DFT results

HMnCl3 [P-1], sheet, 2 layers / DFT (LDA) (remark: not the ground state) / largest atomic spin magnetic moment: 4.578 μB
SSc [P6_3/mmc, #194], yttrium dopant on a scandium site, 1-in-18 replacement / optB88-vdW (remark: doubtful: it includes the strain energy of another functional's geometry) / substitution energy: 0.08 eV
F3Ir [R-3c, #167] / HISS+SOC / theoretical smallest valence-to-conduction band gap at the same k-point: 4.239 eV
CoNiAs [P-62m], (10-10) surface, 15.6 Å film / SG4 / WF: 4.68 eV
L12 Pt3Sn [Pm-3m], W substituting for Sn, 1 in 8 / mBEEF / average DOS within approximately ±0.4 eV of the Fermi level: 0.456 states/eV per atom
ordered CuIn0.5Al0.5SSe(1 0 0) surface [C2, #5], 11.0 Å thin film / DFT-PBEsol / conduction band minimum below the vacuum level: 4.05 eV
InGa5Te3Se3, sheet / DFT-PBEsol (remark: doubtful) / IP: 5.17 eV
MnFeCo4Pd2Ni8 [Fmmm] / DFT-r2SCAN / theoretical band-gap energy: 0.00 eV
Mo3V3W2(1 0 0) surface [Immm, #71], 4.6 Å thin film / r2SCAN+SOC / average DOS within approximately ±0.2 eV of the Fermi level: 1.150 states/eV per atom
Ba2SrSeO6 [Fm-3m], (110) surface, 11.8 Å film / mBEEF (remark: doubtful: it includes the strain energy of another functional's geometry) / surface energy per unit area: 1.10 J/m²
ordered Zn0.5Cd2.5BPO7 [P1, #1] / SevenNet-l3i5 (machine-learned potential) / formation energy referenced to the Cm phases of Zn3BPO7 and Cd3BPO7: 8.225 meV per atom
Al4MnPt3Y2 [P-4m2, #115], neutral vacancy on the aluminum sublattice (site 2 of 3), 30-site supercell, all Δμ = 0 relative to the elemental phases / DFT-r2SCAN / energy of formation: 2.39 eV
In2Ti3, (10-11)-oriented film, roughly 8 Å in thickness, a {411} face of the cubic parent, outermost indium substituted with cadmium / DFT-r2SCAN / average DOS within approximately ±0.2 eV of the Fermi level: 0.872 states/eV per atom / near-EF spin polarization: -13.71 % / largest atomic spin magnetic moment: 0.981 μB
Fe2GeSi [P4/mmm], Sb substituting for Si, 1 in 8 / DFT-PBEsol / substitution energy: 2.92 eV
BiCsNa2 [R-3m, #166] / HSEsol / theoretical largest Eg near the Fermi energy: 0.307 eV / theoretical energy separation between the highest filled and lowest empty states: 0.307 eV
Ni3RuY4 [P4/mmm, #123] / PET-OMat-S (machine-learned potential) / K0: 87 GPa
CoY3 [Pnma, #62] / DFT-PBEsol / volume per atom: 24.7 Å³ per atom
FeMnTa2(1 1 0) surface [Fm-3m, #225], 6.4 Å thin film / r2SCAN+rVV10 / net spin moment: 0.66 μ_B/atom
As2CaHg2Mg [P1, #1] / DFT (LDA) (remark: doubtful: it includes the strain energy of another functional's geometry) / formation energy referenced to the C2/m phases of CaHgAs and MgHgAs: 40.51 meV per atom
Cd2MgSSe2(0 1 0) surface [Immm, #71], 11.0 Å thin film / DFT-HSE06 / conduction band minimum below the vacuum level: 4.21 eV
KNaRbSb(10-10) surface [P-3m1, #164], 9.7 Å thin film / DFT-PBEsol / surface energy per unit area: 0.43 J/m²
Sn2Ge3 [Cm], As substituting for Sn (site 1 of 4), 1 in 12 / DFT-r2SCAN / length of lattice vector a: 7.391 Å / b: 4.260 Å / unit-cell edge length c: 17.63 Å / average distance from the dopant site to its 4 nearest neighbors: 2.600 Å / ΔV_atom/V_atom: -0.473 %
2H-CuO2Y / r2SCAN+D3(BJ) / theoretical band-gap energy: 2.97 eV; vs measured: CuO2Y (phase not stated): optical gap = 3.5 eV
CuIn5Y [P4/mmm, #123], neutral indium on the yttrium site, 28-site supercell, all Δμ = 0 relative to the elemental phases / DFT-HSE06 (remark: doubtful: it includes the strain energy of another functional's geometry) / energy of formation: 2.60 eV